First-principles data

Crystal & Symmetry & System & Method & E$_{strain}$ [meV atom⁻¹] & Direction-averaged in-plane stress σ$_{ip}$ (positive for tension) [GPa] \\
\hline
chalcopyrite MgSiAs2 & I-42d & -1% biaxial strain in the (110) plane & PBEsol & 1.396 & -0.923 \\
orthorhombic AsPRu & Pmn2$_1$ & ε$_{biax}$ = +2% in the (001) plane & BEEF-vdW & 13.64 & 6.705 \\